Q: What does SOGGA give for ordered InP0.6As0.4 (I-4m2)?
A: The volume per atom is 26 Å3/atom.

Task: estimate the PET-OMat-S (machine-learned potential) result for TiPd5Sb (P4/mmm).
Answer: softest optical mode frequency at q = 0 (negative if unstable) 99.84 cm-1

Task: estimate the SevenNet-0 (machine-learned potential) result for ordered Rb0.5K0.5NaSe0.25S0.75 (I4mm).
Answer: K0 20 GPa

Task: estimate the vdW-DF-cx result for PtNbSe4 (P2/m).
Answer: volume per atom 22 Å3/atom

Task: estimate the r²SCAN+D3(BJ) result for CuC2N2Se2 (P-1).
Answer: maximum atom-resolved spin moment 0.495 Bohr magnetons

Task: estimate the optB88-vdW result for YMo2B6 (P6/mmm) (on the lattice of YNb2B6).
Answer: N(E) within ~0.2 eV of EF 0.519 states/eV per atom

Q: What does HSE06 give for Pt2Cu5Ni (I4/mmm) (remark: doubtful: a missing or small moment may come from starting with too little spin, or none)?
A: The N(E) within ~0.4 eV of EF is 0.401 states/eV per atom, the ω_max(Γ) of the simulation cell is 244.3 cm-1 and the enthalpy of mixing ΔH_mix from the Pm-3m end members PtNi3 and PtCu3 is 83.92 meV atom⁻¹.

Q: What does r²SCAN give for Cs2SeCl4Br2 (I4/mmm) (-3% biaxial strain in the (001) plane)?
A: The softest optical mode frequency at q = 0 (negative if unstable) is 40.58 cm-1, the average high-frequency dielectric constant is 3.565, the directionally averaged long-wavelength refractive index is 1.888 and the optical anisotropy Δn (ne − no) is 0.108.